Computed values

1. antipolar o-ZrO2 (Pbca) with 3.12% Ca cation substitution compensated by 1.56% vacancies on the O sublattice, in-plane lattice fixed to the polar phase's (001) plane at +2% biaxial strain, most stable orientation of this phase, one Zr31CaO63 special quasirandom structure: r2SCAN+rVV10 average AIM (Bader) charge of Ca 1.59 e, average AIM (Bader) charge of Zr 2.69 e, average AIM (Bader) charge of O -1.35 e
2. tetragonal (P42/nmc) Hf0.5Zr0.5O2 with Ca on 3.12% of the cation sites and compensating vacancies on 1.56% of the O sites, clamped to the polar phase's (001) plane at -2% biaxial strain, in its own lowest orientation, one quasi-random Zr16Hf15CaO63 cell: r2SCAN+rVV10 average AIM (Bader) charge of Ca 1.58 e, average AIM (Bader) charge of Hf 2.73 e, average AIM (Bader) charge of Zr 2.69 e, average AIM (Bader) charge of O -1.36 e